{"formula": "Ba2Cu3VS6", "sg": "C2/c", "case": "nickel substituting for copper", "xc": "the study of a defect (r2SCAN, against HSE06's band edges)", "ΔH_f of the defect at E_F = E_VBM + E_g/2 in its most favorable growth limit [eV]": 0.00}
{"formula": "CuCdAlS3", "sg": "C222_1", "xc": "r2SCAN, without spin-orbit coupling, at 300 K", "conduction-band density of states effective mass [m0]": 0.22, "DOS effective mass m_d* for holes [m0]": 5.57}
{"formula": "NaGeSbO5", "sg": "C2/c", "xc": "G0W0 from r2SCAN", "computed direct–fundamental quasiparticle gap difference (G₀W₀, electron–hole interaction neglected) [eV]": 0.00}
{"formula": "Sr2PdSn6", "sg": "P-3m1", "case": "(10-10) surface", "xc": "DFT-r2SCAN", "surface energy γ [J/m2]": 0.43}
{"formula": "Fe31Pd32Sb", "sg": "I4/mmm", "xc": "DFT-r2SCAN", "modulus of elasticity in shear [GPa]": 72, "E [GPa]": 190}
{"formula": "CeMgGa3", "sg": "I-4m2", "case": "(112) surface", "xc": "r2SCAN+rVV10", "E_vac − E_F [eV]": 3.97}
{"formula": "Ba2ZnN2", "sg": "I4/mmm", "case": "(101) surface", "xc": "DFT-r2SCAN", "surface energy γ [J/m2]": 0.59}
{"formula": "HfNbC", "sg": "P4/nmm", "xc": "DFT-r2SCAN", "enthalpy of formation [eV atom⁻¹]": -0.62}
{"formula": "Hf4O", "sg": "Cmce", "case": "(001) surface", "xc": "DFT-r2SCAN", "non-dissociative N2 adsorption energy with the r2SCAN functional [eV]": -4.05}
{"formula": "SnXe7I8F56", "sg": "C2/m", "xc": "DFT-HSE06", "computed band-gap energy [eV]": 3.62}
{"formula": "Zr2TiN2", "sg": "C2/m", "xc": "DFT-r2SCAN", "D_calc [g/cm³]": 6.36, "E_compound − E_competing phases [meV/atom]": 9, "cohesive energy E_c [eV atom⁻¹]": 6.77, "DOS at E_F [per eV per atom]": 0.35}
{"formula": "brookite TiO2", "sg": "Pbca", "xc": "DFT-HSE06", "enthalpy of formation [eV atom⁻¹]": -3.19, "experiment": "formation enthalpy -941.8 kJ/mol (brookite, 298 K)"}
{"formula": "Sr15CuGe16O48", "sg": "I4mm", "xc": "DFT-r2SCAN", "modulus of elasticity in shear [GPa]": 125, "E [GPa]": 305}
{"formula": "V6GeSi", "sg": "Pm-3", "case": "no spin", "xc": "DFT-r2SCAN", "D_calc [g/cm³]": 6.48, "cohesive energy E_c [eV atom⁻¹]": 5.02, "DOS at E_F [per eV per atom]": 1.697}
{"formula": "TmAuAl2", "sg": "Cmcm", "xc": "DFT-r2SCAN", "average volume per atom [Å³/atom]": 18.8}
{"formula": "Nb3NiSi3", "sg": "C2/m", "xc": "DFT-r2SCAN", "average volume per atom [Å³/atom]": 14.5}
{"formula": "ReNi", "sg": "Pm-3m", "xc": "DFT-r2SCAN", "average volume per atom [Å³/atom]": 12.5}
{"formula": "Ag16Hg7TiSi8O32", "sg": "P1", "xc": "DFT-r2SCAN", "enthalpy of formation [eV atom⁻¹]": -1.36}
{"formula": "Co9Si4B2", "sg": "I-42m", "case": "(101) surface", "xc": "DFT-r2SCAN", "surface energy γ [J/m2]": 2.41}
{"formula": "La3Mg3Ru2", "sg": "C2/m", "xc": "DFT-r2SCAN", "D_calc [g/cm³]": 5.56, "E_compound − E_competing phases [meV/atom]": 45, "cohesive energy E_c [eV atom⁻¹]": 3.89, "DOS at E_F [per eV per atom]": 0.82}
{"formula": "rocksalt YN", "xc": "DFT-HSE06", "computed band-gap energy [eV]": 1.08, "experiment": "band gap 1.5 eV"}
{"formula": "BiSc3(BO3)4", "sg": "R32", "case": "neutral vacant boron site", "xc": "r2SCAN+rVV10", "change in net magnetic moment per vacancy [μB]": 1}
{"formula": "ZnSiAsP", "sg": "I212121", "xc": "r2SCAN+rVV10", "net magnetization [Bohr magnetons per atom]": 0.00}
{"formula": "Y2HfO5", "sg": "Cmcm", "case": "(011) surface", "xc": "DFT-r2SCAN", "surface energy γ [J/m2]": 1.13}
{"formula": "Y6Ir5", "sg": "Immm", "xc": "DFT-r2SCAN", "D_calc [g/cm³]": 10.05, "E_compound − E_competing phases [meV/atom]": 182, "cohesive energy E_c [eV atom⁻¹]": 6.16, "DOS at E_F [per eV per atom]": 0.51}
{"formula": "CaCd3O4", "sg": "I4/mmm", "xc": "r2SCAN+rVV10", "enthalpy of formation [eV atom⁻¹]": -1.82}
{"formula": "Cu2TiTe3", "sg": "C2/m", "xc": "r2SCAN+rVV10", "enthalpy of formation [eV atom⁻¹]": -0.48}
{"formula": "LaNiGa2", "sg": "Cmmm", "xc": "DFT-r2SCAN", "computed band-gap energy [eV]": 0.00}
{"formula": "SrCaZn", "sg": "Pnma", "xc": "DFT-r2SCAN", "D_calc [g/cm³]": 2.91, "E_compound − E_competing phases [meV/atom]": 22, "cohesive energy E_c [eV atom⁻¹]": 1.93, "DOS at E_F [per eV per atom]": 1.03}
{"formula": "ErScIn6", "sg": "P4/mmm", "xc": "r2SCAN+rVV10", "D_calc [g/cm³]": 8.14, "E_compound − E_competing phases [meV/atom]": 2, "DOS at E_F [per eV per atom]": 0.48}
{"formula": "LuAlO3", "sg": "P6_3cm", "xc": "DFT-HSE06", "computed E_g^dir [eV]": 5.63, "computed E_g (with SOC) [eV]": 5.61}
{"formula": "NiPd3", "sg": "I4/mmm", "xc": "DFT-r2SCAN", "maximum local magnetic moment [μB]": 1.11, "magnetic polarization J [T]": 0.40, "absolute spin polarisation at the Fermi level [%]": 75, "E(lowest non-FM order) − E(FM) [meV per magnetic atom]": 33}